MoAlN2 (P3m1)
functional: rev-vdW-DF2
DOS near E_F (about ±0.4 eV): 0.625 states/eV per atom

YRhBi2 (C2/m), Au substituting for Rh, 1 in 8
functional: r²SCAN+SOC
remark: doubtful: the cells may differ in a second way, such as a distortion that only some of them made, so their differences needn't come from the stated change
DOS near E_F (about ±0.4 eV): 0.518 states/eV per atom

ZnCr2Te4 (Fd-3m)
functional: DFT (PBEsol)
DOS near E_F (about ±0.4 eV): 0.233 states/eV per atom
spin polarization near E_F: 51.43 %
maximum site-projected spin moment: 3.008 Bohr magnetons

HfZrC (P3m1), V_Hf×, supercell of 27 atoms
functional: mBEEF
DOS near E_F (about ±0.4 eV): 0.704 states/eV per atom